1. Si$_5$C$_4$Ge (I$\bar{4}$), biaxially strained by +0.5% in the (001) plane: rev-vdW-DF2 volume 12.3 Å³ per atom
2. ZrTiO4 (C2/m), +0.75% biaxial strain in the (010) plane: PET-OMat-S (machine-learned potential) volume 13.8 Å³ per atom